Simulation summary

At the r2SCAN+rVV10 level, a (0001)-oriented 2H-NbTe2 surface (P63/mmc) shows an E_vac − EF of 5.2 eV.

According to DFT (r2SCAN), CsKPd (Pnma) has a bulk modulus K of 11 GPa.